With r2SCAN+rVV10, we obtain for the reaction AlBr* + F* + HBr(g) → AlBr2* + HF(g) at a top Al atom (originally bonded to 2 O and 2 F) on F-covered amorphous Al2O3 (7.2 F atoms/nm²) (1.11 nm² supercell) (remark: not checked against measurements; a state may be metastable; one patch of a glass that a learned potential made; the surface is metastable, as it has a lower form) an energy change on ligand uptake of 0.41 eV.